Computed values

Formula  Case  Functional  Remark  Result
Zn→Al substitution (Zn in place of Al) at the Σ3 (111)[1-10] symmetric tilt GB in CsCl-structure RuAl  substituting on the most compressed Al site, one solute atom per 0.62 nm²  r2SCAN  not checked against measurements  energy change on moving the solute from a substitutional site in bulk RuAl to the segregation site -0.41 eV
substitutional Co on Al sites at the RuAl(110)/O-terminated α-quartz SiO2(0001) coincidence interface  substituting for Al 0.5 Å from the interface plane, one solute atom per 1.26 nm², matched at 10:6 surface cells, rotated by 0°, SiO2 strained by 1.1% and -1%  r2SCAN  not checked against measurements; an idealized interface, with no sites tried inside the SiO2; the partner has distorted; the host has moments that may be an artifact; the interface was relaxed in a higher electronic state  energy change on moving the solute from a substitutional site in bulk RuAl to the segregation site 0.18 eV
Ti substituting for Ru at the coincidence interface of RuAl(110) with N-terminated TiN(111)  substituting for Ru 0.8 Å from the interface plane, one solute atom per 1.64 nm², matched at 13:21 surface cells, rotated by 11.3°, TiN strained by 1.7% and -1.2%  r2SCAN  not checked against measurements; an idealized interface, with no sites tried inside the TiN  energy change on moving the solute from a substitutional site in bulk RuAl to the segregation site -1.76 eV
W replacing Al at the coincidence heterointerface of RuAl(110) and the Ta-terminated (0001) face of WC-prototype TaN  one solute atom per 1.51 nm², matched at 6:10 surface cells, rotated by 24.7°, TaN strained by 1.6% and -0.5%  RPBE  not checked against measurements; an idealized interface, with no sites tried inside the TaN  minimum segregation energy over all sites, relative to a substitutional site in bulk RuAl (negative if bound) 0.11 eV